LuAlO3 (R3c); r2SCAN; net magnetization: 0.00 μB per atom
K2Cu2GeS4 (P2/c); r2SCAN; net magnetization: 0.00 μB per atom
SrBe$_{3}$O$_{4}$ (P$\bar{6}$2c, hexagonal); r2SCAN; net magnetization: 0.00 μB per atom
ScIr3B (Pm-3m); r2SCAN; net magnetization: 0.00 μB per atom
Mg$_{2}$OCl$_{2}$ (R$\bar{3}$m, rhombohedral); optB86b-vdW; net magnetization: 0.00 μB per atom
GdRh$_{2}$B$_{2}$C (I4/mmm, tetragonal); r2SCAN (remark: the magnetic order is undecided); net magnetization: 1.16 μB per atom
rutile MgF2 (P42/mnm); r2SCAN; net magnetization: 0.00 μB per atom
YCo$_{4}$In (F$\bar{4}$3m, cubic); PBE; net magnetization: 0.79 μB per atom